Calculated properties

| Crystal | Space group | Case | Theory | Remark | Classical e⁻ capture barrier (CCD curve crossing, q_initial = +1) [eV] | ΔEb for e⁻ capture (Marcus), initial charge state +1 [eV] | Height of the crossing point above the initial-state minimum in the configuration coordinate diagram, hole capture at q = 0 [eV] | Marcus activation energy for hole capture by the defect in charge state 0 [eV] |
|---|---|---|---|---|---|---|---|---|
| zinc blende GaAs | F-43m | interstitial C atom, net magnetization 1 μB (q = +1), 2 μB (q = 0), metastable geometry for q = +1 | HISS | the spin is unsure; such barriers missed their lab check, and real ones can be far lower | 1.71 | 2.36 | 0.02 | 0.01 |